Simulation summary

compound & system & theory & remark & transition level above valence band of 4H-SiC (+1/0) [eV] \\
\hline
interstitial C near the interface between nitrided SiO$_{2}$ and the polar faces of 4H-SiC & 2.2 Å into the amorphous SiO2 from interface 2, the C face, (000-1), of 4H-SiC against nitrided SiO2, bonded to 1 O + 1 Si at charge +2, bonded to 1 O + 2 Si at charge -2 & HISS & one site in one model; a metastable level in HSE06; includes a wider rearrangement of the stack; the same calculation in HSE06 missed its lab check & 0.64 \\